First-principles data

With r2SCAN, we obtain for Y2Ni6B (R-3m) a plasma frequency of 2.92 eV, a rms Fermi velocity of 3.48 ×10⁵ m/s, a resistivity times mean free path of 21.5 ×10⁻¹⁶ Ω m², a lowest plasma frequency of 2.67 eV, a highest plasma frequency of 3.37 eV and a resistivity times mean free path along best axis of 17.0 ×10⁻¹⁶ Ω m².

Calculations on AuIrSn$_4$ (P4/mmm) with r2SCAN yield a plasma frequency of 5.13 eV, a rms Fermi velocity of 8.14 ×10⁵ m/s, a resistivity times mean free path of 16.2 ×10⁻¹⁶ Ω m², a lowest plasma frequency of 4.88 eV, a highest plasma frequency of 5.60 eV and a resistivity times mean free path along best axis of 13.5 ×10⁻¹⁶ Ω m².

With r2SCAN, we obtain for GaPt$_5$Sc$_2$ (Pbam) a plasma frequency of 2.92 eV, a rms Fermi velocity of 3.10 ×10⁵ m/s, a resistivity times mean free path of 20.8 ×10⁻¹⁶ Ω m², a lowest plasma frequency of 2.82 eV, a highest plasma frequency of 3.06 eV and a resistivity times mean free path along best axis of 20.5 ×10⁻¹⁶ Ω m².

With r2SCAN, we obtain for NbSnTa$_3$ (C2/c) a plasma frequency of 2.63 eV, a rms Fermi velocity of 2.52 ×10⁵ m/s, a resistivity times mean free path of 19.5 ×10⁻¹⁶ Ω m², a lowest plasma frequency of 2.28 eV, a highest plasma frequency of 2.91 eV and a resistivity times mean free path along best axis of 15.8 ×10⁻¹⁶ Ω m².

With r2SCAN, we obtain for ordered Mg$_{0.2}$Zn$_{0.8}$Cu$_3$ (P4/mmm) a plasma frequency of 8.17 eV, a rms Fermi velocity of 10.4 ×10⁵ m/s, a resistivity times mean free path of 7.88 ×10⁻¹⁶ Ω m², a lowest plasma frequency of 8.06 eV, a highest plasma frequency of 8.23 eV and a resistivity times mean free path along best axis of 7.76 ×10⁻¹⁶ Ω m².

Calculations on CaNiGa4 (Cmcm) with r2SCAN yield a plasma frequency of 5.43 eV, a rms Fermi velocity of 7.96 ×10⁵ m/s, a resistivity times mean free path of 14.0 ×10⁻¹⁶ Ω m², a lowest plasma frequency of 4.11 eV, a highest plasma frequency of 6.45 eV and a resistivity times mean free path along best axis of 10.3 ×10⁻¹⁶ Ω m².

Calculations on eta-AuSn$_4$ (Ccce) with r2SCAN yield a plasma frequency of 5.35 eV, a rms Fermi velocity of 7.96 ×10⁵ m/s, a resistivity times mean free path of 15.0 ×10⁻¹⁶ Ω m², a lowest plasma frequency of 5.22 eV, a highest plasma frequency of 5.55 eV and a resistivity times mean free path along best axis of 13.5 ×10⁻¹⁶ Ω m².

Calculations on In$_{11}$La$_3$Ni (P4/mmm) with r2SCAN yield a plasma frequency of 4.41 eV, a rms Fermi velocity of 6.43 ×10⁵ m/s, a resistivity times mean free path of 17.8 ×10⁻¹⁶ Ω m², a lowest plasma frequency of 3.13 eV, a highest plasma frequency of 4.92 eV and a resistivity times mean free path along best axis of 14.6 ×10⁻¹⁶ Ω m².

With r2SCAN, we obtain for Ba2MnNbS6 (Fm-3m) a plasma frequency of 2.55 eV, a rms Fermi velocity of 4.35 ×10⁵ m/s and a resistivity times mean free path of 40.8 ×10⁻¹⁶ Ω m².

Calculations on RuSiTi (Pnma) with r2SCAN yield a plasma frequency of 1.37 eV, a rms Fermi velocity of 2.19 ×10⁵ m/s, a resistivity times mean free path of 61.4 ×10⁻¹⁶ Ω m², a lowest plasma frequency of 1.12 eV, a highest plasma frequency of 1.51 eV and a resistivity times mean free path along best axis of 53.0 ×10⁻¹⁶ Ω m².

With r2SCAN, we obtain for rocksalt gallium telluride (Fm$\bar{3}$m) a plasma frequency of 7.64 eV, a rms Fermi velocity of 12.4 ×10⁵ m/s and a resistivity times mean free path of 10.5 ×10⁻¹⁶ Ω m².

With r²SCAN+rVV10, we obtain for Tb3SiBr3 (I4132) a plasma frequency of 1.96 eV, a rms Fermi velocity of 3.65 ×10⁵ m/s and a resistivity times mean free path of 49.0 ×10⁻¹⁶ Ω m².

With r2SCAN, we obtain for Au$_8$Ga (Immm) a plasma frequency of 6.83 eV, a rms Fermi velocity of 10.1 ×10⁵ m/s, a resistivity times mean free path of 11.1 ×10⁻¹⁶ Ω m², a lowest plasma frequency of 6.61 eV, a highest plasma frequency of 7.14 eV and a resistivity times mean free path along best axis of 10.1 ×10⁻¹⁶ Ω m².

With r2SCAN, we obtain for Ca2Au2Ga (C2/m) a plasma frequency of 3.36 eV, a rms Fermi velocity of 4.04 ×10⁵ m/s, a resistivity times mean free path of 19.4 ×10⁻¹⁶ Ω m², a lowest plasma frequency of 2.55 eV, a highest plasma frequency of 4.02 eV and a resistivity times mean free path along best axis of 14.2 ×10⁻¹⁶ Ω m².

Calculations on NiS$_3$SnZr (Cmcm) with r²SCAN+rVV10 yield a plasma frequency of 0.43 eV, a rms Fermi velocity of 1.61 ×10⁵ m/s, a resistivity times mean free path of 471 ×10⁻¹⁶ Ω m², a lowest plasma frequency of 0.21 eV, a highest plasma frequency of 0.57 eV and a resistivity times mean free path along best axis of 277 ×10⁻¹⁶ Ω m².

Calculations on Au4InSn5 (Immm) with r2SCAN yield a plasma frequency of 5.14 eV, a rms Fermi velocity of 8.44 ×10⁵ m/s, a resistivity times mean free path of 16.5 ×10⁻¹⁶ Ω m², a lowest plasma frequency of 4.55 eV, a highest plasma frequency of 6.03 eV and a resistivity times mean free path along best axis of 12.8 ×10⁻¹⁶ Ω m².

Calculations on Fe$_2$GaZn (P4/mmm) with r2SCAN yield a plasma frequency of 4.16 eV, a rms Fermi velocity of 4.07 ×10⁵ m/s, a resistivity times mean free path of 12.3 ×10⁻¹⁶ Ω m², a lowest plasma frequency of 4.02 eV, a highest plasma frequency of 4.44 eV and a resistivity times mean free path along best axis of 11.0 ×10⁻¹⁶ Ω m².

With r2SCAN, we obtain for B$_2$C$_2$Tb (P4/mbm) a plasma frequency of 5.28 eV, a rms Fermi velocity of 7.86 ×10⁵ m/s, a resistivity times mean free path of 15.0 ×10⁻¹⁶ Ω m², a lowest plasma frequency of 5.23 eV, a highest plasma frequency of 5.30 eV and a resistivity times mean free path along best axis of 14.0 ×10⁻¹⁶ Ω m².

Calculations on CaGeAs (P4/nmm) with r2SCAN yield a plasma frequency of 4.23 eV, a rms Fermi velocity of 8.03 ×10⁵ m/s, a resistivity times mean free path of 23.7 ×10⁻¹⁶ Ω m², a lowest plasma frequency of 2.58 eV, a highest plasma frequency of 4.85 eV and a resistivity times mean free path along best axis of 19.1 ×10⁻¹⁶ Ω m².

Calculations on Co$_2$U (Fd$\bar{3}$m) with r2SCAN yield a plasma frequency of 3.07 eV, a rms Fermi velocity of 2.39 ×10⁵ m/s, a resistivity times mean free path of 14.3 ×10⁻¹⁶ Ω m² and a spin polarisation of current of -44 %.

With r2SCAN, we obtain for CoGaRh$_2$Sc$_4$ (R$\bar{3}$m) a plasma frequency of 2.43 eV, a rms Fermi velocity of 2.92 ×10⁵ m/s, a resistivity times mean free path of 26.4 ×10⁻¹⁶ Ω m², a lowest plasma frequency of 1.77 eV, a highest plasma frequency of 2.70 eV and a resistivity times mean free path along best axis of 21.6 ×10⁻¹⁶ Ω m².

Calculations on As$_6$MnRh (C2/m) with r2SCAN yield a plasma frequency of 2.27 eV, a rms Fermi velocity of 3.68 ×10⁵ m/s, a resistivity times mean free path of 38.0 ×10⁻¹⁶ Ω m², a lowest plasma frequency of 2.20 eV, a highest plasma frequency of 2.34 eV and a resistivity times mean free path along best axis of 36.2 ×10⁻¹⁶ Ω m².

With r2SCAN, we obtain for IrMoTa$_2$ (Fm$\bar{3}$m) a plasma frequency of 4.69 eV, a rms Fermi velocity of 4.42 ×10⁵ m/s and a resistivity times mean free path of 10.5 ×10⁻¹⁶ Ω m².

Calculations on Ba$_5$In$_2$Sb (I4/mcm) with r2SCAN yield a plasma frequency of 1.74 eV, a rms Fermi velocity of 3.13 ×10⁵ m/s, a resistivity times mean free path of 54.2 ×10⁻¹⁶ Ω m², a lowest plasma frequency of 1.11 eV, a highest plasma frequency of 1.98 eV and a resistivity times mean free path along best axis of 42.3 ×10⁻¹⁶ Ω m².